{"formula": "hexagonal GaN", "case": "Fe replacing Ga next to Li replacing Ga, charge 0, spin 5/2, about C1 symmetry, nucleus: Ga with 4 N at 1.93 to 1.95 Å, 5.54 Å from the atom with the most spin", "xc": "DD-PBE0 on HSE06 geometries", "remark": "the ground state is unsure; may be spin-contaminated; the isotropic part lacks core polarization", "isotropic ⁶⁹Ga hyperfine coupling a [MHz]": -18.7, "axial ⁶⁹Ga hyperfine coupling b (A∥ = a + 2b) [MHz]": 0.27}